(11-20) GaIn2SbAs2 surface (space group #156), 4.3 Å film by PBEsol => average nearest-neighbor distance 2.544 Å, geometric slab thickness excluding atomic radii 3.168 Å, separation of the closest pair of atoms 2.404 Å
(11-20) ordered Mg0.5Cd0.5Se surface (space group #156), 8.6 Å film by PBE => average nearest-neighbor distance 2.570 Å, geometric slab thickness excluding atomic radii 6.999 Å, separation of the closest pair of atoms 2.521 Å
(10-10) Zr3CN2 surface (space group #164), 11.3 Å film by PBEsol => average nearest-neighbor distance 2.178 Å, geometric slab thickness excluding atomic radii 9.937 Å, separation of the closest pair of atoms 2.024 Å
(111) fluorite-type In2Pt surface, 7.3 Å film by PBEsol => average nearest-neighbor distance 2.749 Å, geometric slab thickness excluding atomic radii 5.408 Å, separation of the closest pair of atoms 2.747 Å
HgTe, slab cut parallel to the (110) plane, about 7 Å thick, with S for the outermost Te by PBE => average nearest-neighbor distance 2.656 Å, thickness d from the bottommost to the topmost atom 4.269 Å, d_NN between a substituted site and the rest of the film 2.597 Å
(311) fcc Rh surface, 8.0 Å film by PBEsol => average nearest-neighbor distance 2.608 Å, geometric slab thickness excluding atomic radii 6.585 Å, separation of the closest pair of atoms 2.596 Å
(010) YF3 surface (space group #62), 3.5 Å film by PBE => average nearest-neighbor distance 2.198 Å, geometric slab thickness excluding atomic radii 2.624 Å, separation of the closest pair of atoms 2.192 Å
CsYAg8 (space group C2/m), (010) surface, 9.4 Å film by PBE => average nearest-neighbor distance 2.904 Å, geometric slab thickness excluding atomic radii 7.739 Å, separation of the closest pair of atoms 2.755 Å
ReMoSe4 (space group #8), ultrathin sheet, 2 layers by PBE+D3(BJ) => average nearest-neighbor distance 2.512 Å, thickness d from the bottommost to the topmost atom 9.984 Å, mean spacing of neighbouring layers 6.408 Å
(001) B20-type MnGe surface, 6.9 Å film by LDA => average nearest-neighbor distance 2.369 Å, geometric slab thickness excluding atomic radii 5.542 Å, separation of the closest pair of atoms 2.324 Å
(11-20) AlIn2Sb2As surface (space group #156), 4.4 Å film by PBEsol => average nearest-neighbor distance 2.620 Å, geometric slab thickness excluding atomic radii 3.110 Å, separation of the closest pair of atoms 2.593 Å
SnZrS2Se2 (space group #6), ultrathin sheet, 1 layer by PBE+D3(BJ) => average nearest-neighbor distance 2.593 Å, thickness d from the bottommost to the topmost atom 3.232 Å, lattice constant a 3.690 Å, b lattice parameter 6.531 Å